First-principles data

gaseous SiFI2, name: fluorodiiodosilyl radical
functional: CCSD(T)//ωB97X-D3(BJ)
AIE: 7.51 eV